DFT results

* ordered CaSn2Se1.5S1.5 (P2/m, No. 10), 1/1 SL: HLE17 electron band mass 0.28 m_0